First-principles data

ScInN2 [No. 141] (P = 7.5 GPa) was studied in TASK, where its calculated E_gap equals 2.51 eV. V3GaO8 [No. 8] ([010] axis strained uniaxially by -3.6%) was studied in LDA, where its calculated E_gap equals 0.00 eV. Within HSE06, ZnCdGe2As4 [No. 82] is found to have a calculated E_gap of 0.71 eV. Within HSEsol, MoTi2SiC4 [P3m1] is found to have a calculated E_gap of 0.00 eV.